Calculated properties

## TlBeGaCl₄ (#11)
r2SCAN+rVV10 results
effective electron mass in the b direction: 0.52 mₑ
electron effective mass in a direction tilted 14 degrees from the a axis: 0.55 mₑ
electron effective mass at 14° from the normal to the ab plane: 0.90 mₑ

## MnInTiTe₃ (#11)
r2SCAN+rVV10 results
electron effective mass along the a axis: 0.49 mₑ
effective electron mass in the b direction: 5.1 mₑ
electron effective mass perpendicular to the ab plane: 8.7 mₑ

## C₁₂H₁₇PS₃ (#4)
r2SCAN+rVV10 results
effective electron mass in the b direction: 2.4 mₑ
electron effective mass along the a axis: 3.0 mₑ

## LiAgPuBr₆ (#163)
r2SCAN+rVV10 results
ab-plane effective electron mass: 23 mₑ
electron effective mass along [001]: 4.9 mₑ

## Cu₃VSeS₃ (#160)
r2SCAN results
ab-plane effective electron mass: 2.2 mₑ
electron effective mass along [001]: 2.1 mₑ

## K3PaTa2O9 (P-3m1)
r2SCAN results
ab-plane effective electron mass: 1.4 mₑ
electron effective mass along [001]: 5.3 mₑ

## Sr₆PtAs₂N (#14)
r2SCAN+rVV10 results
electron effective mass in a direction tilted 5 degrees from the a axis: 0.57 mₑ
electron effective mass at 5° from the normal to the ab plane: 1.0 mₑ
effective electron mass in the b direction: 1.1 mₑ

## Ca₂TbUO₆ (#146)
r2SCAN+U results
ab-plane effective electron mass: 7.5 mₑ
electron effective mass along [001]: 5.8 mₑ